PBEsol gives Al2Cu (P-3m1) a N(E) within ~0.2 eV of E_F of 0.245 states/eV per atom and a Fermi velocity averaged over the Fermi surface of 10.07 10⁵ m/s. PBE gives Li2NbOsO6 (lithium niobium osmium oxide) (R-3) a N(E) within ~0.2 eV of E_F of 0.428 states/eV per atom, a spin polarization ratio near the Fermi energy of 46.46 % and a maximum local spin moment of 1.272 Bohr magnetons.